Q: What does r2SCAN meta-GGA give for In5AlP4Bi2 in P3m1?
A: The formation energy is -0.22 eV/atom.

Task: estimate the DFT-LDA result for Ge<sub>2</sub>S<sub>2</sub>Se<sub>4</sub>Te in C2 (remark: doubtful: it includes the strain energy of another functional's geometry).
Answer: formation energy -0.14 eV/atom

Q: What does DFT (PBEsol) give for TaTi2C3 in P-6m2?
A: The formation energy is -0.23 eV/atom.

Q: What does PET-OMAD-S (machine-learned potential) give for ordered Ba<sub>0.5</sub>Ca<sub>0.5</sub> in Pmmn?
A: The formation energy is 0.04 eV/atom.

Q: What does PET-OMAD-S (machine-learned potential) give for AlCu<sub>2</sub>InS<sub>4</sub> in I-42m?
A: The formation energy is -0.67 eV/atom.

Task: estimate the HSE06 hybrid DFT result for NiRbSe<sub>2</sub> in I-4m2.
Answer: formation energy -0.51 eV/atom

Task: estimate the PET-MAD-S 1.6 (machine-learned potential) result for CaLaIrIn in Amm2.
Answer: formation energy -0.61 eV/atom

Task: estimate the SCAN result for AgCuInS<sub>4</sub>Tl in I-4 (remark: doubtful: it includes the strain energy of another functional's geometry).
Answer: formation energy -0.41 eV/atom

Task: estimate the DFT (PBEsol) result for F<sub>4</sub>LiY in P4/mmm.
Answer: formation energy -3.71 eV/atom

Q: What does LAK give for Zr2CSb in P63/mmc?
A: The formation energy is -0.81 eV/atom.

Task: estimate the DFT-LDA result for Sr2Y2AgAuSe6 in Amm2 (remark: doubtful: it includes the strain energy of another functional's geometry).
Answer: formation energy -1.52 eV/atom

Task: estimate the r2SCAN meta-GGA result for AgAuMgZr in F-43m.
Answer: formation energy -0.41 eV/atom

Q: What does HSE06 hybrid DFT give for HfTaZn in Ima2?
A: The formation energy is -0.01 eV/atom.

Task: estimate the HSE06 hybrid DFT result for L12 Ir<sub>3</sub>Ta (remark: doubtful: it includes the strain energy of another functional's geometry).
Answer: formation energy -0.87 eV/atom

Task: estimate the DFT-LDA result for Sr2CdPbS4 in P2/m.
Answer: formation energy -1.53 eV/atom

Q: What does PET-OMat-S (machine-learned potential) give for Cd<sub>3</sub>Hg<sub>2</sub>MgSe<sub>2</sub>Te<sub>4</sub> in P1?
A: The formation energy is -0.48 eV/atom.